| Formula | Case | Method | Result |
|---|---|---|---|
| isolated C⁰–Te⁰ atom pair | most stable electronic state found | scalar-relativistic r²SCAN | highest occupied molecular orbital energy at a separation of 0.45 Å -3.10 eV; highest occupied molecular orbital energy at a separation of 0.5 Å -2.50 eV; highest occupied molecular orbital energy at a separation of 0.6 Å -2.59 eV; highest occupied molecular orbital energy at a separation of 0.7 Å -2.18 eV; highest occupied molecular orbital energy at a separation of 0.8 Å -2.61 eV; highest occupied molecular orbital energy at a separation of 0.9 Å -2.91 eV |
| an isolated pair of neutral Br and Pt atoms | lowest electronic state found | scalar-relativistic r²SCAN | highest occupied molecular orbital energy at a separation of 0.8 Å -3.49 eV; highest occupied molecular orbital energy at a separation of 0.9 Å -5.65 eV; highest occupied molecular orbital energy at a separation of 1 Å -5.91 eV; highest occupied molecular orbital energy at a separation of 1.1 Å -5.44 eV; highest occupied molecular orbital energy at a separation of 1.2 Å -5.23 eV; highest occupied molecular orbital energy at a separation of 1.3 Å -5.10 eV |
| isolated Na⁰–Cs⁰ atom pair | most stable electronic state found | scalar-relativistic r²SCAN | highest occupied molecular orbital energy at a separation of 2 Å -2.93 eV; highest occupied molecular orbital energy at a separation of 2.2 Å -2.89 eV; highest occupied molecular orbital energy at a separation of 2.4 Å -2.85 eV; highest occupied molecular orbital energy at a separation of 2.6 Å -2.80 eV; highest occupied molecular orbital energy at a separation of 2.8 Å -2.75 eV; highest occupied molecular orbital energy at a separation of 3 Å -2.70 eV |
| an isolated pair of neutral He and Mg atoms | lowest electronic state found | scalar-relativistic r²SCAN | highest occupied molecular orbital energy at a separation of 0.6 Å -4.07 eV; highest occupied molecular orbital energy at a separation of 0.7 Å -4.08 eV; highest occupied molecular orbital energy at a separation of 0.8 Å -4.05 eV; highest occupied molecular orbital energy at a separation of 0.9 Å -4.00 eV; highest occupied molecular orbital energy at a separation of 1 Å -3.96 eV; highest occupied molecular orbital energy at a separation of 1.1 Å -3.93 eV |
| isolated Zn⁰–La⁰ atom pair | most stable electronic state found | scalar-relativistic r²SCAN | highest occupied molecular orbital energy at a separation of 1.3 Å -3.21 eV; highest occupied molecular orbital energy at a separation of 1.4 Å -3.18 eV; highest occupied molecular orbital energy at a separation of 1.5 Å -3.10 eV; highest occupied molecular orbital energy at a separation of 1.6 Å -2.99 eV; highest occupied molecular orbital energy at a separation of 1.8 Å -2.75 eV; highest occupied molecular orbital energy at a separation of 2 Å -3.21 eV |
| isolated Ti⁰–Sr⁰ atom pair | most stable electronic state found | scalar-relativistic r²SCAN | highest occupied molecular orbital energy at a separation of 0.25 Å -2.41 eV; highest occupied molecular orbital energy at a separation of 0.3 Å -3.90 eV; highest occupied molecular orbital energy at a separation of 0.35 Å -3.51 eV; highest occupied molecular orbital energy at a separation of 0.4 Å -3.32 eV; highest occupied molecular orbital energy at a separation of 0.45 Å -3.37 eV; highest occupied molecular orbital energy at a separation of 0.5 Å -3.53 eV |
| isolated Ge⁰–La⁰ atom pair | most stable electronic state found | scalar-relativistic r²SCAN | highest occupied molecular orbital energy at a separation of 1.3 Å -2.53 eV; highest occupied molecular orbital energy at a separation of 1.4 Å -2.67 eV; highest occupied molecular orbital energy at a separation of 1.5 Å -2.83 eV; highest occupied molecular orbital energy at a separation of 1.6 Å -2.96 eV; highest occupied molecular orbital energy at a separation of 1.8 Å -2.93 eV; highest occupied molecular orbital energy at a separation of 2 Å -3.10 eV |
| isolated H⁰–S⁰ atom pair | most stable electronic state found | scalar-relativistic r²SCAN | highest occupied molecular orbital energy at a separation of 0.6 Å -6.82 eV; highest occupied molecular orbital energy at a separation of 0.7 Å -6.72 eV; highest occupied molecular orbital energy at a separation of 0.8 Å -6.66 eV; highest occupied molecular orbital energy at a separation of 0.9 Å -6.61 eV; highest occupied molecular orbital energy at a separation of 1 Å -6.57 eV; highest occupied molecular orbital energy at a separation of 1.1 Å -6.53 eV |
| an isolated pair of neutral V and In atoms | lowest electronic state found | scalar-relativistic r²SCAN | highest occupied molecular orbital energy at a separation of 0.25 Å -2.52 eV; highest occupied molecular orbital energy at a separation of 0.3 Å -4.79 eV; highest occupied molecular orbital energy at a separation of 0.35 Å -4.47 eV; highest occupied molecular orbital energy at a separation of 0.4 Å -4.94 eV; highest occupied molecular orbital energy at a separation of 0.45 Å -4.85 eV; highest occupied molecular orbital energy at a separation of 0.5 Å -4.30 eV |
| isolated Sc⁰–I⁰ atom pair | most stable electronic state found | scalar-relativistic r²SCAN | highest occupied molecular orbital energy at a separation of 2 Å -3.71 eV; highest occupied molecular orbital energy at a separation of 2.2 Å -2.95 eV; highest occupied molecular orbital energy at a separation of 2.4 Å -3.30 eV |
| isolated F⁰–V⁰ atom pair | most stable electronic state found | scalar-relativistic r²SCAN | highest occupied molecular orbital energy at a separation of 1.5 Å -3.68 eV |
| isolated La⁰–Tl⁰ atom pair | most stable electronic state found | scalar-relativistic r²SCAN | highest occupied molecular orbital energy at a separation of 0.9 Å -2.97 eV; highest occupied molecular orbital energy at a separation of 1 Å -3.16 eV; highest occupied molecular orbital energy at a separation of 1.1 Å -3.29 eV; highest occupied molecular orbital energy at a separation of 1.2 Å -3.49 eV; highest occupied molecular orbital energy at a separation of 1.3 Å -3.56 eV; highest occupied molecular orbital energy at a separation of 1.4 Å -3.54 eV |
| isolated Cl⁰–Tl⁰ atom pair | most stable electronic state found | scalar-relativistic r²SCAN | highest occupied molecular orbital energy at a separation of 2.2 Å -6.45 eV |
| isolated Ni⁰–Kr⁰ atom pair | most stable electronic state found | scalar-relativistic r²SCAN | highest occupied molecular orbital energy at a separation of 2 Å -3.31 eV; highest occupied molecular orbital energy at a separation of 2.2 Å -4.24 eV; highest occupied molecular orbital energy at a separation of 2.4 Å -4.21 eV; highest occupied molecular orbital energy at a separation of 2.6 Å -4.27 eV; highest occupied molecular orbital energy at a separation of 2.8 Å -4.41 eV |
| isolated Ba⁰–Pt⁰ atom pair | most stable electronic state found | scalar-relativistic r²SCAN | highest occupied molecular orbital energy at a separation of 0.4 Å -3.83 eV; highest occupied molecular orbital energy at a separation of 0.45 Å -4.29 eV; highest occupied molecular orbital energy at a separation of 0.5 Å -3.63 eV; highest occupied molecular orbital energy at a separation of 0.6 Å -4.44 eV; highest occupied molecular orbital energy at a separation of 0.7 Å -2.75 eV; highest occupied molecular orbital energy at a separation of 0.8 Å -2.54 eV |
| isolated Cs⁰–Hg⁰ atom pair | most stable electronic state found | scalar-relativistic r²SCAN | highest occupied molecular orbital energy at a separation of 1.5 Å -2.45 eV; highest occupied molecular orbital energy at a separation of 1.6 Å -2.40 eV; highest occupied molecular orbital energy at a separation of 1.8 Å -2.25 eV; highest occupied molecular orbital energy at a separation of 2 Å -2.08 eV; highest occupied molecular orbital energy at a separation of 2.2 Å -1.92 eV; highest occupied molecular orbital energy at a separation of 2.4 Å -1.79 eV |